Calculated properties

[r2SCAN+U] calcium manganese fluoride Ca2MnF6 [P42/mnm], (100) facet: surface formation energy = 0.65 J m-2
[r2SCAN] RhZn7 intermetallic [Fm-3m], (111) facet: surface formation energy = 0.83 J m-2
[r2SCAN] Lu2MnSn2 intermetallic [C2/m], (20-1) facet: surface formation energy = 0.91 J m-2
[r2SCAN+rVV10] calcium bismuth phosphide Ca3BiP [Pm-3m], (210) facet (remark: perhaps lowered by a distortion): surface formation energy = 0.69 J m-2
[r2SCAN+rVV10] AcAgBi2 [P4/nmm], (111) surface: surface formation energy = 0.83 J m-2
[r2SCAN] Hf6NiAl2 intermetallic [P-62m], (11-21) facet, ISPIN = 1: surface formation energy = 2.00 J m-2
[r2SCAN] SrNi2GeAs (102) surface [I4mm], ISPIN = 1: surface formation energy = 0.90 J m-2
[r2SCAN] YPS4 (101) surface [I41/acd]: surface formation energy = 0.26 J m-2
[r2SCAN] Co4Pt [I4/m], (100) surface: surface formation energy = 2.29 J m-2
[r2SCAN+rVV10] zirconium tantalum phosphide ZrTaP [Pnma], (001) facet: surface formation energy = 2.47 J m-2
[r2SCAN] ScTcGa intermetallic [Imma], (121) facet: surface formation energy = 1.76 J m-2
[r2SCAN] CaWO4 [I41/a], (114) surface: surface formation energy = 0.68 J m-2
[r2SCAN] vanadium ruthenium silicide V3Ru4Si [P4/mmm], (113) facet: surface formation energy = 2.65 J m-2
[r2SCAN] La2ZnGa3 intermetallic [Fmmm], (102) facet: surface formation energy = 0.99 J m-2
[r2SCAN] KBi5S8 [Cm], (001) surface: surface formation energy = 0.26 J m-2
[r2SCAN] Ag2MgSiSe3S [Cm], (11-1) surface (remark: perhaps lowered by a distortion): surface formation energy = 0.39 J m-2
[r2SCAN] TiCo7 intermetallic [Fm-3m], (331) facet: surface formation energy = 2.64 J m-2
[r2SCAN+U] NiAsO3 (10-1) surface [P1] (remark: may be polar): surface formation energy = 0.88 J m-2
[r2SCAN+rVV10] lithium hafnium selenide Li5Hf3Se8 [P4332], (110) facet (remark: perhaps lowered by a distortion): surface formation energy = 0.69 J m-2
[r2SCAN] BaCo5As3 [Cmcm], (021) surface: surface formation energy = 1.17 J m-2
[r2SCAN] W2N3 [P63/mmc], (0001) surface: surface formation energy = 0.05 J m-2
[r2SCAN] beryllium aluminum sulfide BeAl2S4 [I-42m], (110) facet: surface formation energy = 0.65 J m-2
[r2SCAN+rVV10] silver copper tantalum telluride Ag2CuTaTe4 [P-42m], (110) facet: surface formation energy = 0.56 J m-2
[r2SCAN+rVV10] Pb4Ti2Sb2O13 (010) surface [Imm2]: surface formation energy = 1.07 J m-2
[r2SCAN] Ti2MnFe3 intermetallic [P63/mmc], (11-22) facet: surface formation energy = 2.40 J m-2
[r2SCAN+rVV10] thallium sulfide Tl3S2 [Pm], (201) facet: surface formation energy = 0.35 J m-2
[r2SCAN] stannite Cu2ZnSiTe4 [I-42m], (102) surface: surface formation energy = 0.40 J m-2
[r2SCAN+rVV10] NdTiBi3 intermetallic [Pbcm], (110) facet: surface formation energy = 0.82 J m-2
[r2SCAN] Al4C2SeS (110) surface [I-4]: surface formation energy = 1.53 J m-2
[r2SCAN] TlCu2Se2S (100) surface [Cmc21]: surface formation energy = 0.34 J m-2
[r2SCAN+rVV10] InAsTe3 [R3m], (0001) surface: surface formation energy = 0.18 J m-2
[r2SCAN+rVV10] RbLa(SeO3)2 [C2/c], (111) surface: surface formation energy = 0.51 J m-2